formula	case	method	electron affinity [eV]
Bi₃SbS₆	thin (110)-oriented layer, about 8 Å thick (on the ordered crystal's own axes), with Se for the outermost S	HSE06	4.32